First-principles data

## K3CeU3Te8 (space group No. 166)
DFT-HSE06 results
calculated band gap in one spin channel: 2.35 eV